Computed values

perovskite LuGaO3 (space group Pnma, #62) was studied in r2SCANh, of the electrons alone, at long wavelengths, where its n_max − n_min equals 0.031 and its refractive index equals 2.008.
TaSbO4 (space group Pnna) was studied in r2SCANh, of the electrons alone, at long wavelengths, where its n_max − n_min equals 0.106 and its refractive index equals 2.233. Experiment gives TaSbO4 (stibiotantalite, Pna21) a size of the birefringence of 0.08 (single crystal, at 589 nm) and a refractive index of 2.45 (at 589 nm, greatest principal value).